{"formula": "Ta6GeBi", "sg": "P4/nmm, No. 129", "xc": "r2SCAN meta-GGA", "density [g cm⁻³]": 14.63, "signed distance to the hull of all other phases (positive above) [meV atom⁻¹]": 64, "cohesive energy Ec [eV/atom]": 6.84, "electronic density of states at the Fermi level N(EF) [per eV per atom]": 0.48}
{"formula": "Li4BaTe3", "sg": "R-3m, No. 166", "xc": "r²SCAN+rVV10", "density [g cm⁻³]": 4.05, "signed distance to the hull of all other phases (positive above) [meV atom⁻¹]": 14, "cohesive energy Ec [eV/atom]": 3.42}
{"formula": "MnNi2Bi", "sg": "P2_1/m, No. 11", "xc": "r²SCAN+rVV10", "density [g cm⁻³]": 9.73, "signed distance to the hull of all other phases (positive above) [meV atom⁻¹]": 70, "cohesive energy Ec [eV/atom]": 4.06, "electronic density of states at the Fermi level N(EF) [per eV per atom]": 0.47}
{"formula": "LaAgMgSe3", "sg": "Cmcm, No. 63", "xc": "r²SCAN+rVV10", "E_form [eV/atom]": -1.43}
{"formula": "SmAgUO5", "sg": "P-1, No. 2", "xc": "r²SCAN+rVV10", "mean atomic volume [Å^3/atom]": 15.0}
{"formula": "CaCu3TiTc3O12", "sg": "R-3", "xc": "r²SCAN+U", "mean atomic volume [Å^3/atom]": 10.4}
{"formula": "Zn7FeScO10", "sg": "Pm, No. 6", "xc": "r²SCAN+U", "rigidity modulus [GPa]": 49, "Young's modulus [GPa]": 133}
{"formula": "TaNb2O5", "sg": "P1, No. 1", "xc": "r2SCAN meta-GGA", "magnetic moment per atom [μB/atom]": 0.00}
{"formula": "Sr10Mg5WMo4O30", "sg": "P-1, No. 2", "xc": "r2SCAN meta-GGA", "mean atomic volume [Å^3/atom]": 12.3}
{"formula": "2H-SnS2", "case": "(0001) facet", "xc": "r²SCAN+rVV10", "E_surf [J/m^2]": 0.14}
{"formula": "Sc6Ni12Cu6Ga14Ge", "sg": "Pmm2", "xc": "r2SCAN meta-GGA", "rigidity modulus [GPa]": 69, "Young's modulus [GPa]": 177}
{"formula": "BaZnTi2N4", "sg": "Ama2, No. 40", "xc": "r2SCAN meta-GGA", "magnetic moment per atom [μB/atom]": 0.00}
{"formula": "Al4Si3", "sg": "R-3m, No. 166", "xc": "the RPA on formation and cohesion (on r²SCAN's orbitals)", "formation energy E_f at the RPA level [eV/atom]": 0.16, "E_coh (RPA) [eV/atom]": 3.59}
{"formula": "Ag2Zn3O4", "sg": "Cc, No. 9", "xc": "r2SCAN meta-GGA", "mean atomic volume [Å^3/atom]": 13.1}
{"formula": "SrPbAc2Ni2Ru2O12", "sg": "P-1, No. 2", "xc": "r2SCAN meta-GGA", "bulk modulus B0 [GPa]": 161}
{"formula": "In4AlN5", "sg": "Cc, No. 9", "xc": "r2SCAN meta-GGA", "E_form [eV/atom]": -0.38}
{"formula": "Y2TiAl", "sg": "Fm-3m, No. 225", "xc": "r2SCAN meta-GGA", "E_form [eV/atom]": -0.15}
{"formula": "Fe4SnSe3S2", "sg": "P1", "xc": "r²SCAN+rVV10", "largest atomic magnetic moment [μ_B]": 3.02, "Js [T]": 0.00}
{"formula": "CuScO", "sg": "P-3, No. 147", "xc": "r2SCAN meta-GGA", "mean atomic volume [Å^3/atom]": 13.0}
{"formula": "B4O3N2", "sg": "Fdd2", "xc": "HSE06 hybrid DFT", "calculated smallest direct gap [eV]": 6.09}
{"formula": "NiSc2F10", "sg": "C2/m", "xc": "r2SCAN meta-GGA", "E_form [eV/atom]": -3.23}
{"formula": "SrZnSn5", "sg": "P3m1", "xc": "r2SCAN meta-GGA", "E_form [eV/atom]": -0.26}
{"formula": "CuNi2PtO5", "sg": "P2_1/m, No. 11", "xc": "r²SCAN+U", "remark": "the magnetic order is undecided", "magnetic moment per atom [μB/atom]": 0.11}
{"formula": "BaCrS3", "sg": "P2_12_12_1, No. 19", "xc": "r2SCAN meta-GGA", "remark": "the magnetic order is undecided", "largest atomic magnetic moment [μ_B]": 1.90, "Js [T]": 0.17, "energetic preference for ferromagnetism over the lowest-lying alternative ordering [meV per magnetic atom]": 1}